First-principles data

orthorhombic TlSbS4 [Pcca]
functional: r²SCAN+rVV10
volume per atom: 24.6 Å^3/atom

monoclinic ordered CdSb0.75As0.25 [Pc]
functional: r²SCAN+rVV10
E_f: -0.09 eV per atom